{"formula": "orthorhombic RhPd3Zn4", "sg": "Pmmm", "xc": "r²SCAN", "unscreened free-carrier plasma energy ħω_p [eV]": 5.63, "smallest principal value of unscreened ħω_p [eV]": 5.29, "plasmonic quality factor −ε1/ε2 at 633 nm": 0.37, "solar absorptance αs (opaque) [%]": 38, "light transmittance τv of a 10 nm layer [%]": 31, "energy width ΔE of the hyperbolic window [eV]": 0.00}
{"formula": "triclinic LaCuFeO4(O2)", "sg": "P1", "xc": "r2SCAN+U", "VB1–VB2 splitting in the spin channel of the VBM [eV]": 0.02}
{"formula": "FeB4", "sg": "Immm", "xc": "r²SCAN", "Fermi-level density of states [per eV per atom]": 0.15}
{"formula": "W2NiB2", "sg": "P4/mbm", "xc": "r²SCAN", "boron electric field gradient (Vzz) [×10²¹ V/m²]": -0.44, "asymmetry parameter of the electric field gradient at B": 0.17, "abs(CQ) for B [MHz]": 0.433, "highest B NQR frequency [MHz]": 0.218}